Calculated properties

- Ge(111) with a full layer of H, one on each top Ge atom, etch step Br2(g) → Br (on a further Ge and a further Ge) + Br (on a further H), with the surface's Ge-Ge and Ge-H parted, which frees HBr (the first reaction of Br2 near the Ge-Ge back bond of (*Ge)GeBr3; once the site has reacted with 2 HBr), 1.25 nm² slab cell: r²SCAN+rVV10 (remark: the saddle may be that of another motion) Br-Br distance at the transition state (a bond that the reaction breaks) 2.62 Å, lower bound on the transition state's imaginary frequency 20 cm-1